monoclinic Pb6 S3 Se2 Te1 (P2/m, no. 10), -1% uniaxial strain along [100] by LDA → computed energy band gap 0.00 eV
InAl3O6 (C2/m) by HSE06 → computed energy band gap 4.97 eV